At the CCSD(T)//ωB97X-D3(BJ) level, the gas-phase dissociative electron attachment e⁻ + TeO2(OH) → TeO(OH)⁻ + O (remark: not checked against measurements) shows a thermochemical threshold energy at 0 K of 0.84 eV.